RuSi (110) [P2₁3] covered by NiS (02-21) [R3m] was studied in r²SCAN+rVV10 (remark: this method failed a lab check: work of separation), where its work of separation W_sep equals 2.15 J/m^2.